{"formula": "L12 CuAu3", "xc": "r²SCAN + SOC", "remark": "not checked against measurements", "λep": 0.244, "transport lambda from the Eliashberg transport spectral function, 2∫α²_trF(ω)/ω dω": 0.256, "ωln (log-averaged phonon frequency) [meV]": 8.30}
{"formula": "L12 NbRh3", "xc": "DFT-r2SCAN", "remark": "not checked against measurements", "λep": 0.258, "transport lambda from the Eliashberg transport spectral function, 2∫α²_trF(ω)/ω dω": 0.256, "ωln (log-averaged phonon frequency) [meV]": 21.0}
{"formula": "rock-salt ZrN", "xc": "DFT-r2SCAN", "remark": "not checked against measurements; the phonons aren't converged", "λep": 0.843, "transport lambda from the Eliashberg transport spectral function, 2∫α²_trF(ω)/ω dω": 1.14, "ωln (log-averaged phonon frequency) [meV]": 29.2, "lab value": "electron–phonon coupling constant = 0.67"}
{"formula": "ScCu2Si2", "sg": "I4/mmm", "xc": "RPBE", "remark": "not checked against measurements", "λep": 0.172, "transport e-ph coupling strength in the a direction, λtr,a": 0.190, "transport EPC constant λtr (c axis)": 0.173, "ωln (log-averaged phonon frequency) [meV]": 21.8}
{"formula": "β-LiAg", "sg": "Pm-3m", "xc": "RPBE", "remark": "not checked against measurements", "λep": 0.343, "transport lambda from the Eliashberg transport spectral function, 2∫α²_trF(ω)/ω dω": 0.336, "ωln (log-averaged phonon frequency) [meV]": 9.20}
{"formula": "A15 Mo3Al", "sg": "Pm-3n", "xc": "DFT-r2SCAN", "remark": "not checked against measurements", "λep": 0.332, "transport lambda from the Eliashberg transport spectral function, 2∫α²_trF(ω)/ω dω": 0.341, "ωln (log-averaged phonon frequency) [meV]": 24.7}
{"formula": "9R Li", "sg": "R-3m", "xc": "DFT-r2SCAN", "remark": "not checked against measurements", "λep": 0.375, "transport e-ph coupling strength in the a direction, λtr,a": 0.388, "transport EPC constant λtr (c axis)": 0.384, "ωln (log-averaged phonon frequency) [meV]": 20.1, "lab value": "Li (phase not stated): electron–phonon coupling constant = 0.25 (point-contact (transport-like) lambda, free-electron model, point-contact spectroscopy)"}
{"formula": "Zr2Si", "sg": "I4/mcm", "xc": "RPBE", "remark": "not checked against measurements", "λep": 0.245, "transport e-ph coupling strength in the a direction, λtr,a": 0.250, "transport EPC constant λtr (c axis)": 0.275, "ωln (log-averaged phonon frequency) [meV]": 20.1}
{"formula": "ScGe", "sg": "Cmcm", "xc": "DFT-r2SCAN", "remark": "not checked against measurements", "λep": 0.280, "transport e-ph coupling strength in the a direction, λtr,a": 0.290, "transport e-ph coupling strength in the b direction, λtr,b": 0.280, "transport EPC constant λtr (c axis)": 0.331, "ωln (log-averaged phonon frequency) [meV]": 19.6}
{"formula": "B2 IrAl", "sg": "Pm-3m", "xc": "DFT-PBEsol", "remark": "not checked against measurements", "λep": 0.0975, "transport lambda from the Eliashberg transport spectral function, 2∫α²_trF(ω)/ω dω": 0.0659, "ωln (log-averaged phonon frequency) [meV]": 15.5}
{"formula": "D022 TaPd3", "sg": "I4/mmm", "xc": "RPBE", "remark": "not checked against measurements", "λep": 0.181, "transport e-ph coupling strength in the a direction, λtr,a": 0.185, "transport EPC constant λtr (c axis)": 0.183, "ωln (log-averaged phonon frequency) [meV]": 14.3}
{"formula": "Li2IrIn", "sg": "F-43m", "xc": "DFT-r2SCAN", "remark": "not checked against measurements", "λep": 0.268, "transport lambda from the Eliashberg transport spectral function, 2∫α²_trF(ω)/ω dω": 0.263, "ωln (log-averaged phonon frequency) [meV]": 11.7}
{"formula": "beta-ZrSi", "sg": "Cmcm", "xc": "DFT-r2SCAN", "remark": "not checked against measurements", "λep": 0.169, "transport e-ph coupling strength in the a direction, λtr,a": 0.163, "transport e-ph coupling strength in the b direction, λtr,b": 0.171, "transport EPC constant λtr (c axis)": 0.169, "ωln (log-averaged phonon frequency) [meV]": 25.3}
{"formula": "L12 PdCu3", "sg": "Pm-3m", "xc": "r²SCAN + SOC", "remark": "not checked against measurements", "λep": 0.130, "transport lambda from the Eliashberg transport spectral function, 2∫α²_trF(ω)/ω dω": 0.129, "ωln (log-averaged phonon frequency) [meV]": 16.0}